First-principles data

Calculations on LaPdGeP (P4/nmm) with DFT (PBEsol) yield a room-temperature resistivity of 45.4 μΩ-cm. With DFT (PBEsol), we obtain for Mg3Pd4Al2 (P-3m1) a room-temperature resistivity of 8.8 μΩ-cm. With r2SCAN meta-GGA, we obtain for SrPt2In2 (I4/mmm, no. 139) a room-temperature resistivity of 13.7 μΩ-cm. Calculations on RuCu2 (I4/mmm, no. 139) with r2SCAN meta-GGA yield a room-temperature resistivity of 19.5 μΩ-cm. Calculations on BaSrAuGa (R3m) with DFT (PBEsol) yield a room-temperature resistivity of 60.5 μΩ-cm. With DFT (PBEsol), we obtain for LaB2C2 (I4/mcm, no. 140) (on the lattice of YB2C2) a room-temperature resistivity of 10.6 μΩ-cm. Calculations on LaPtAl3 (I4mm, no. 107) (on the lattice of SrPtAl3) with r2SCAN meta-GGA yield a room-temperature resistivity of 26.9 μΩ-cm. With DFT (PBEsol), we obtain for In2Pd3Zn (P4/mmm, no. 123) (on the lattice of Mg2Pd3Zn) a room-temperature resistivity of 8.6 μΩ-cm.